Task: estimate the DFT-PBEsol result for GeMoSi2Ti4 [Imm2, orthorhombic].
Answer: formation energy -0.5 eV per atom

Q: What does vdW-DF-C09 give for Fe2Hf2Zn [Immm, orthorhombic] (remark: doubtful: it includes the strain energy of another functional's geometry)?
A: The formation energy is -0.3 eV per atom.

Task: estimate the SevenNet-l3i5 (machine-learned potential) result for Al2Pu [P6/mmm, hexagonal] (remark: not the ground state).
Answer: formation energy -0.4 eV per atom
In the lab, Al2Pu (Fd-3m) shows a formation enthalpy of -141.9 kJ/mol.

Q: What does mBEEF give for CoSiTa [Pnma, orthorhombic]?
A: The formation energy is -0.7 eV per atom.

Q: What does MACE-MPA-0 (machine-learned potential) give for Co6TaTi [Pmm2, orthorhombic]?
A: The formation energy is -0.2 eV per atom.

Task: estimate the rVV10 result for Al2Te5 [C2/c, monoclinic].
Answer: formation energy -0.3 eV per atom

Task: estimate the DFT (LDA) result for AlCo3 [P4/mmm, tetragonal].
Answer: formation energy -0.2 eV per atom

Task: estimate the revTPSS result for CrMoW [P-4m2, tetragonal] (remark: doubtful: it includes the strain energy of another functional's geometry).
Answer: formation energy 0.3 eV per atom

Q: What does DFT-PBEsol give for Al2Ga3N3P2 [Cm, monoclinic]?
A: The formation energy is -0.6 eV per atom.

Q: What does PET-MAD-S 1.6 (machine-learned potential) give for Ca6STeSe4 [C2/m]?
A: The formation energy is -2.3 eV per atom.

Q: What does hybrid DFT (HSE06) give for Ag2KO4P [I-42m, tetragonal] (remark: doubtful: it includes the strain energy of another functional's geometry)?
A: The formation energy is -1.6 eV per atom.

Task: estimate the MACE-MPA-0 (machine-learned potential) result for Mg3HfAu4 [P4/mmm].
Answer: formation energy -0.6 eV per atom